Simulation summary

rev-vdW-DF2 run on Th₃ZrN₄I₄ (I4mm, tetragonal) (remark: doubtful: the cell and its end members may not have kept one structure) finished: mixing energy relative to ThNI and ZrNI in the P4/nmm structure = 12.94 meV per atom
r2SCAN run on CoTeO3 (Pnma) (remark: not the ground state) finished: θD from the mean sound velocity = 414.8 K
vdW-DF-C09 run on Mg₅Rh₆Bi (C2/m, monoclinic), Mg(Rh)⁰ (8-fold site), calculated in a cell of 36 atoms finished: DOS within ~0.4 eV of EF = 0.302 states/eV per atom
r2SCAN run on Nb₅Te (C2/m, monoclinic), I(Te), 1 of 4 replaced finished: cell parameter a = 4.591 Å, b lattice parameter = 13.83 Å, lattice parameter c = 3.501 Å, avg. dopant–NN distance (14 neighbors) = 3.100 Å, lattice volume change on a per-atom basis = 0.170 %
N12 run on Fe₂Sn₁₃ (P1̄, triclinic), (100) surface, 13.6 Å thick (remark: doubtful: it includes the strain energy of another functional's geometry) finished: surface formation energy = 0.38 J m-2
PBEsol run on LaSc₂Al₂ (P4/mbm, tetragonal), (100) surface, 4.3 Å thick finished: DOS within ~0.2 eV of EF = 1.720 states/eV per atom
r2SCAN run on LaZn₂Ga₂ (Fmmm, orthorhombic) finished: DOS within ~0.4 eV of EF = 0.322 states/eV per atom
PBEsol run on BaAuO₂ (P6₃/mmc, hexagonal), (112̄0) surface, 8.4 Å thick (remark: doubtful: a missing or small moment may come from starting with too little spin, or none) finished: DOS within ~0.2 eV of EF = 1.563 states/eV per atom
HSE06 run on In₃Ga₂Al₃N₈ (Cmm2, orthorhombic), Pb(Ga) (site 2 of 2), 1 of 4 replaced finished: calculated max. energy gap near EF = 1.369 eV, calculated energy gap between occupied and unoccupied states = 0.000 eV
PBEsol run on ordered Hf₀.₅Ti₀.₅Si₂ (Pmma, orthorhombic), (110) surface, 7.6 Å thick finished: DOS within ~0.2 eV of EF = 0.410 states/eV per atom
PBEsol+SOC run on HfPd₆In (P4/mmm, tetragonal), Pd(Hf)⁰, 32-atom supercell, referenced to the pure elements finished: formation energy E_f = 4.17 eV
EAM (force field) run on Ti₂MoWCo₆Pt₆ (I4̄2m, tetragonal) finished: VRH shear modulus G = 59.73 GPa, VRH Young's modulus = 164.1 GPa, highest Γ-point phonon frequency of the simulation cell = 284.0 cm^-1, mixing energy relative to TiMoCo₃Pt₃ and TiWCo₃Pt₃ in the P4̄m2 structure = -0.989 meV per atom, Voigt-Reuss-Hill Poisson ratio ν_VRH = 0.373, isotropic aggregate VP = 4.577 km s⁻¹
HSE06 run on La₃PSe₂ (C2/m, monoclinic), (010) surface, 19.1 Å thick finished: calculated bandgap energy = 0.00 eV
optPBE-vdW run on La6IrCo (R-3), (10-10) surface, 7.8 Å film (remark: doubtful: it includes the strain energy of another functional's geometry) finished: surface formation energy = 0.70 J m-2
r2SCAN run on Mg3PtAu2 (P4/mmm), (110) surface, 4.5 Å film finished: average nearest-neighbour interatomic distance = 2.726 Å, extent of the slab's atomic coordinates along the surface normal = 2.549 Å, shortest interatomic distance = 2.681 Å
PBEsol run on PtTa2Se6, neutral Pt-on-Se antisite (site 2 of 3) in a sheet, 27-atom cell finished: DOS within ~0.4 eV of EF = 0.169 states/eV per atom